First-principles data

Within r2SCAN+U, Sr2TiReO6 (P4/mcc) is found to have a largest atom-resolved magnetic moment of 1.13 Bohr magnetons, a saturation magnetisation μ_0M_s of 0.00 T, an abs((N_↑ − N_↓)/(N_↑ + N_↓)) at EF of 0.0 % and an energy of the lowest non-ferromagnetic order relative to the ferromagnetic state of -293.3 meV per magnetic atom.